DFT results

Calculations on O bound to the B vacancy in ZrB2 in P6/mmm with r²SCAN (remark: not checked against measurements) yield a log₁₀(N_vac/N_host) for a trapped O fraction of 0.5 at T = 100 °C of -42.5, a log₁₀(N_vac/N_host) for a trapped O fraction of 0.5 at T = 400 °C of -23.8 and a log₁₀(N_vac/N_host) for a trapped O fraction of 0.5 at T = 800 °C of -15.1.

With PBEsol on rescaled r2SCAN geometries, we obtain for O trapped at a vacancy of N in Ti2AlN in P63/mmc (remark: not checked against measurements) a log₁₀(N_vac/N_host) for a trapped O fraction of 0.5 at T = 100 °C of -35.0, a log₁₀(N_vac/N_host) for a trapped O fraction of 0.5 at T = 400 °C of -19.7 and a log₁₀(N_vac/N_host) for a trapped O fraction of 0.5 at T = 800 °C of -12.5.

With RPBE on rescaled r2SCAN geometries, we obtain for O bound to the Ti vacancy in TiC in Fm-3m (remark: not checked against measurements; the lone vacancy reconstructs, with host C displaced off the lattice sites) a log₁₀(N_vac/N_host) for a trapped O fraction of 0.5 at T = 100 °C of -45.2, a log₁₀(N_vac/N_host) for a trapped O fraction of 0.5 at T = 400 °C of -24.9 and a log₁₀(N_vac/N_host) for a trapped O fraction of 0.5 at T = 800 °C of -15.5.